First-principles data

(11-20) YMnC2 surface (space group P63/mmc), 8.4 Å film | PBEsol (remark: doubtful) | surface energy per unit area 1.90 J/m²
Tl2ZnSiTe4 (space group I-42m), neutral Tl vacancy defect (Vac_Tl), 32-atom cell | r2SCAN | calculated largest spacing between adjacent energy levels near the Fermi level 1.324 eV | calculated gap between the highest occupied and lowest unoccupied levels 0.000 eV
ordered CdS0.8Se0.2 (space group I-4) | HSE06 | calculated largest spacing between adjacent energy levels near the Fermi level 1.986 eV | calculated gap between the highest occupied and lowest unoccupied levels 1.986 eV
Au6Cu5 (space group Immm), Cd substituting for Au (next to 5 Au and 6 Cu), 1 in 18 | PBEsol | energy of substitution -0.15 eV
(11-20) NiAgAl3 surface (space group R3m), 7.1 Å film | HSE06 | work function φ 4.12 eV
Ga7AlP4As4 (space group R3m), neutral As vacancy defect (Vac_As) (site 1 of 4), 48-atom cell, from the pure elements | r2SCAN (remark: doubtful) | energy of formation 3.67 eV
LiReO3 (space group R3c), neutral Re vacancy defect (Vac_Re), 40-atom cell, from the pure elements | PET-MAD-S 1.6 (machine-learned potential) | energy of formation 0.72 eV
HfZr3NbN5 (space group Cm) | HISS | density of states N(E) averaged over approximately EF ± 0.4 eV 0.261 states/eV per atom